DFT results

According to HSE12s, rhombohedral As2Y3 [No. 166] has a lowest zone-center optical phonon frequency (negative if imaginary) of 76.91 cm-1. According to DFT-PBEsol, rhombohedral AgBiBr6Li2 [No. 146] (+1% isotropic strain within the (0001) plane) has a lowest zone-center optical phonon frequency (negative if imaginary) of 39.17 cm-1, a one-third of the trace of the high-frequency dielectric tensor of 5.072, a direction-averaged n(0) of 2.252 and an optical birefringence (extraordinary minus ordinary) of 0.001. At the r²SCAN+rVV10 level, rhombohedral Br6Mo [No. 148] (at a pressure of 8 GPa) shows a lowest zone-center optical phonon frequency (negative if imaginary) of 77.84 cm-1. According to DFT-PBEsol, trigonal Al3As2P [No. 156] (lattice parameters set to Al3PSb2 values) has a lowest zone-center optical phonon frequency (negative if imaginary) of 47.72 cm-1. At the PET-OMat-S (machine-learned potential) level, Ga3P2As [I-4m2] (-2% biaxial strain in the (001) plane) shows a lowest zone-center optical phonon frequency (negative if imaginary) of 76.61 cm-1. At the SevenNet-l3i5 (machine-learned potential) level, Ga4PAsSb2 [P-4m2] (on the lattice of In4PAsSb2) shows a lowest zone-center optical phonon frequency (negative if imaginary) of 51.96 cm-1. According to N12, rhombohedral AuLaO2 [No. 166] (+1.5% (0001) biaxial strain, out-of-plane dimension fixed) has a lowest zone-center optical phonon frequency (negative if imaginary) of 80.80 cm-1. At the HSE12s level, cubic CuGaPdTi [No. 216] shows a lowest zone-center optical phonon frequency (negative if imaginary) of 124.2 cm-1.